Compound & Space group & Functional & Reuss-averaged bulk modulus at room temperature (PBEsol) [GPa] & experiment \\
\hline
CaAgP & P-62m & PBEsol, Reuss's bound at 300 K & 73 & - \\
zinc-blende GaAs & F-43m & PBEsol, Reuss's bound at 300 K & 67.5 & bulk modulus = 75.3 GPa (293 K) \\
GaAlSb2 & P-4m2 & PBEsol, Reuss's bound at 300 K & 51.5 & - \\
YbAg$_4$ & I4/m, #87 & PBEsol, Reuss's bound at 300 K & 78.9 & - \\
LuAlB4 & Cmmm & PBEsol, Reuss's bound at 300 K & 176.9 & - \\
Th$_2$Ge & I4/mcm, #140 & PBEsol, Reuss's bound at 300 K & 84 & - \\
CaAlAcO$_4$ & I4mm, #107 & PBEsol, Reuss's bound at 300 K & 147 & - \\
Sr$_3$CaTl$_{12}$ & Im$\bar{3}$m, #229 & PBEsol, Reuss's bound at 300 K & 31.6 & - \\
BaAu$_2$ & P6/mmm, #191 & PBEsol, Reuss's bound at 300 K & 44.3 & - \\
Mg2Rh5GaB2 & P4/mbm & PBEsol, Reuss's bound at 300 K & 191.7 & - \\
OsBeGe & I4mm, #107 & PBEsol, Reuss's bound at 300 K & 220.7 & - \\
LaB$_2$C$_4$ & Cmmm, #65 & PBEsol, Reuss's bound at 300 K & 124 & - \\